DFT results

Within rev-vdW-DF2, Cu2WS2Se2 in P2 (uniaxially strained by +4.5% along [010]) is found to have a strain energy per atom of 11.29 meV per atom.
Within PET-OMAD-S (machine-learned potential), kesterite Cu2ZnSnSe4 in I-4 (-2% uniaxial strain along [110]) is found to have a strain energy per atom of 1.972 meV per atom and a σ (uniaxial, tension positive) of -1.368 GPa.
Within PET-OMAD-S (machine-learned potential), PdPtCo2O4 in C2/m ((100) plane strained biaxially by -3%) is found to have a strain energy per atom of 24.01 meV per atom and an average in-plane normal stress (+ tensile, − compressive) of -13.64 GPa.
NiCuAl2 in P4/mmm (uniaxially strained by +2% along [001]) was studied in PET-OMat-S (machine-learned potential), where its strain energy per atom equals 0.865 meV per atom and its σ (uniaxial, tension positive) equals 1.059 GPa.
Within Tersoff (force field), 4H-Ge ((10-10) plane strained biaxially by +2.25%) is found to have a strain energy per atom of 11.94 meV per atom and an average in-plane normal stress (+ tensile, − compressive) of 3.620 GPa.
FeCoAs2 in Pmn21 (-1.2% biaxial strain in the (001) plane) was studied in GGA-PBEsol, where its strain energy per atom equals 4.220 meV per atom and its average in-plane normal stress (+ tensile, − compressive) equals -4.356 GPa.
MgAu2Al in P63/mmc (uniaxially strained by -3% along [0001]) was studied in MACE-MPA-0 (machine-learned potential), where its strain energy per atom equals 5.577 meV per atom and its σ (uniaxial, tension positive) equals -3.509 GPa.
Within PET-OMat-S (machine-learned potential), Ga7N2P5 in R3m (+1% biaxial strain in the (0001) plane) is found to have a strain energy per atom of 2.046 meV per atom and an average in-plane normal stress (+ tensile, − compressive) of 1.788 GPa.
Within PET-OMat-S (machine-learned potential), Ta2O5 in Pmm2 (uniaxially strained by +1% along [001]) is found to have a strain energy per atom of 1.079 meV per atom and a σ (uniaxial, tension positive) of 2.715 GPa.
TaNbN2 in Imm2 (-3% biaxial strain in the (001) plane) was studied in GGA-PBEsol, where its strain energy per atom equals 55.47 meV per atom and its average in-plane normal stress (+ tensile, − compressive) equals -28.73 GPa.
Al3P2As in P3m1 (uniaxially strained by +1% along [0001]) was studied in SevenNet-l3i5+D3(BJ) (machine-learned potential), where its strain energy per atom equals 0.862 meV per atom and its σ (uniaxial, tension positive) equals 1.320 GPa.
Within CHGNet 0.3.0 (machine-learned potential), SiO2 in C2221 (-1% biaxial strain in the (001) plane) is found to have a strain energy per atom of 0.634 meV per atom and an average in-plane normal stress (+ tensile, − compressive) of -0.591 GPa.
Within MACE-MPA-0+D3(BJ) (machine-learned potential), Sc5InN6 in C2/m (+1.6% biaxial strain in the (001) plane) is found to have a strain energy per atom of 7.515 meV per atom and an average in-plane normal stress (+ tensile, − compressive) of 6.340 GPa.
Within MACE-MPA-0 (machine-learned potential), RuNiAl2 in P4/mmm ((001) plane strained biaxially by +1.6%) is found to have a strain energy per atom of 7.538 meV per atom and an average in-plane normal stress (+ tensile, − compressive) of 5.726 GPa.
SnSi5C6 in P3m1 (+2.4% uniaxial strain along [0001]) was studied in MACE-MPA-0+D3(BJ) (machine-learned potential), where its strain energy per atom equals 8.562 meV per atom and its σ (uniaxial, tension positive) equals 10.04 GPa.
Li2Co3NbO8 in R-3m (uniaxially strained by -3% along [1-100]) was studied in PET-MAD-S 1.6+D3(BJ) (machine-learned potential), where its strain energy per atom equals 5.200 meV per atom and its σ (uniaxial, tension positive) equals -5.823 GPa.
Within SevenNet-l3i5 (machine-learned potential), Fe2PdMn in P3m1 ((0001) plane strained biaxially by +2%) (remark: not the ground state; doubtful: it relaxed to a cell whose proportions differ from the given one's by over 8%) is found to have a strain energy per atom of -8.594 meV per atom and an average in-plane normal stress (+ tensile, − compressive) of 2.623 GPa.
Within GGA-PBEsol, WO3 in Pm-3m ((001) plane strained biaxially by +0.5%) is found to have a strain energy per atom of 1.314 meV per atom and an average in-plane normal stress (+ tensile, − compressive) of 3.314 GPa.
Within LDA, In5AlN6 in Cm (uniaxially strained by +2.25% along [100]) is found to have a strain energy per atom of 3.634 meV per atom and a σ (uniaxial, tension positive) of 3.632 GPa.
Within PET-OMAD-S+D3(BJ) (machine-learned potential), HfZr2SnS8 in C2/m ((001) plane strained biaxially by +1.5%) is found to have a strain energy per atom of 2.973 meV per atom and an average in-plane normal stress (+ tensile, − compressive) of 1.458 GPa.
Sr2HfZrN4 in C2/m (+4.5% uniaxial strain along [100], other dimensions held) was studied in PET-OMat-S (machine-learned potential), where its strain energy per atom equals 27.44 meV per atom and its σ (uniaxial, tension positive) equals 13.00 GPa.
Ba3In2O6 in I4/mmm ((100) plane strained biaxially by -1.6%) was studied in CHGNet 0.3.0+D3(BJ) (machine-learned potential), where its strain energy per atom equals 2.466 meV per atom and its average in-plane normal stress (+ tensile, − compressive) equals -1.617 GPa.
Within PET-OMAD-S (machine-learned potential), Si2CGe in P-4m2 (-2% biaxial strain in the (001) plane) is found to have a strain energy per atom of 6.636 meV per atom and an average in-plane normal stress (+ tensile, − compressive) of -3.528 GPa.
ordered Bi2PTe2.5Se0.5 in P3m1 (+2% (10-10) biaxial strain, out-of-plane dimension fixed) was studied in optB88-vdW, where its strain energy per atom equals 6.998 meV per atom and its average in-plane normal stress (+ tensile, − compressive) equals 1.659 GPa.